K2Mg2SbAs [Imma]; HSE (remark: doubtful: it includes the strain energy of another functional's geometry); mixing energy relative to KMgAs and KMgSb in the P4/nmm structure: 8.024 meV atom⁻¹
K4Mg4Sb3As [I4mm]; HSE (remark: doubtful: it includes the strain energy of another functional's geometry); mixing energy relative to KMgAs and KMgSb in the P4/nmm structure: 6.951 meV atom⁻¹